Hf1 O8 Si1 Zr2 [I-42m, no. 121] (external pressure of 15 GPa) was studied in PBEsol (remark: without LO-TO splitting), where its highest zone-center phonon equals 877 cm⁻¹.
Na2SrPbCl6 [R3] (on the lattice of Na2SrPbBr6) was studied in r²SCAN, where its mean distance to the nearest neighbour equals 2.959 Å and its mean distance from the Cl site to its 4 nearest neighbours equals 3.008 Å.
Within HSE06, Ga1 Ir1 Rh1 Ti1 [I-4m2, no. 119] is found to have a formation energy of -1.1 eV per atom.
Within r²SCAN, As1 Cu2 In4 Sb1 Te4 [C222, no. 21] is found to have a lowest optical phonon at the zone centre (negative if imaginary) of 41.06 cm⁻¹.
Cd1 S4 Se2 Zn5 [P3m1, no. 156] (under +3.38% shear between [11-20] and [1-100]) was studied in PET-MAD-S 1.6 (machine-learned potential), where its lowest optical phonon at the zone centre (negative if imaginary) equals 26.97 cm⁻¹.
Within OFR2, As1 Ca4 Sb1 [P4/mmm, no. 123] is found to have a volume of 30 Å³ per atom.
Pd1 Pt1 Sb2 [P-3m1, no. 164] was studied in PBEsol, where its density of states within about 0.2 eV of the Fermi level equals 0.487 states/eV per atom, its Drude plasma energy (mean over directions) equals 6.445 eV, its Drude plasma energy (in the basal plane) equals 6.676 eV, its Drude plasma energy (along c) equals 5.958 eV, its resistivity times mean free path, ρλ (mean over directions) equals 10.11 10⁻¹⁶ Ω m² and its resistivity times mean free path, ρλ (in the basal plane) equals 9.551 10⁻¹⁶ Ω m².
Ag5 As1 Ba2 S1 Se5 [Cm, no. 8] was studied in SevenNet-0 (machine-learned potential), where its lowest optical phonon at the zone centre (negative if imaginary) equals -197.4 cm⁻¹.
TiCr2SiC4 [P3m1] was studied in AM05, where its calculated band gap equals 0.0 eV.
Within rev-vdW-DF2, C1 Ge1 Si2 [Pmn21, no. 31] ([010] axis strained uniaxially by -1.2%) is found to have a calculated band gap of 0.0 eV.
Within HISS, Ir5Al4Ge [P4/mmm] (-1% uniaxial strain along [110]) is found to have a volume of 13 Å³ per atom.
Within PBEsol, Ca1 Ge1 N1 [P4/nmm, no. 129] is found to have a resistivity from phonons at 300 K (in the basal plane) of 12.73 μΩ cm, a resistivity from phonons at 300 K (along c) of 166.6 μΩ cm, an electron-phonon coupling constant λ of 0.519 and an electrons' mean free path at 300 K of 10.12 nm.
As1 La4 P3 Zn4 [Imm2, no. 44] was studied in LDA, where its calculated band gap equals 0.0 eV.
Pb5 S1 Te4 [R-3m, no. 166] was studied in PBEsol, where its volume equals 32 Å³ per atom.
Al1 Nb2 [I4/mmm, no. 139] was studied in PBEsol, where its volume equals 17 Å³ per atom.
Ga1 Mn4 Si4 Zn3 [Amm2, no. 38] (with the lattice vectors of Mn4Zn3GaGe4) was studied in PBEsol, where its density of states within about 0.4 eV of the Fermi level equals 0.476 states/eV per atom, its spin polarisation near the Fermi level equals -20.66 % and its largest spin moment on one atom equals 2.025 μB.